a learned potential, on slabs that it relaxed and DFT didn't run on RuB (P-6m2), face: (0 0 1) finished: mean surface energy of the equilibrium shape, from slabs that a learned potential relaxed and DFT didn't = 3.54 J/m², share of the equilibrium shape on its main form of face, from slabs that a learned potential relaxed and DFT didn't = 23 %, flatness of the equilibrium shape, from slabs that a learned potential relaxed and DFT didn't = 1, elongation of the equilibrium shape, from slabs that a learned potential relaxed and DFT didn't = 1.14, sphericity of the equilibrium shape, from slabs that a learned potential relaxed and DFT didn't = 0.97, share of the equilibrium shape on {001}, from slabs that a learned potential relaxed and DFT didn't = 0.00 %
DFT (r2SCAN) run on MnFeSi (Pnma, No. 62) finished: computed band gap = 0.0 eV
DFT (r2SCAN) run on Re5Fe2Al3Sb2 (I4mm, No. 107) finished: volume = 16 Å³/atom
r2SCAN+U run on Na3Dy4Cu24PdO32 (Cm, No. 8) (remark: 4f moments left out) finished: largest atomic moment = 0.61 μB, magnetisation = 0.02 T, lead of parallel spins over the best other order = -59 meV per magnetic atom
DFT (r2SCAN) run on TaNiAl (Cmcm, No. 63) finished: root-mean-square Fermi velocity = 2.20 10⁵ m/s
DFT (r2SCAN) run on Fe2Pd5 (C2/c, No. 15), (221) surface finished: work function = 4.7 eV
RPBE run on Sc11Ni8Bi11 (C2, No. 5), (010) surface finished: adsorption energy of C by RPBE = 2.51 eV
G0W0@r2SCAN, before the exciton run on strontium arsenate (Sr3(AsO4)2) (R-3m, No. 166) finished: computed band gap by G0W0, before the exciton = 7.32 eV
DFT (r2SCAN) run on NaAg3O4 (Pmmm, No. 47), neutral V_O, under oxygen-rich conditions finished: defect formation energy = 0.6 eV
DFT (r2SCAN) run on ScHfN2 (P4/nmm), (110) surface finished: work function = 1.9 eV
DFT (r2SCAN) run on HgGa2O4 (Pnma), (001) surface finished: ionization energy = 6.3 eV
DFT (r2SCAN) run on ScZr2V3N3 (Pmm2, No. 25) finished: computed band gap = 0.0 eV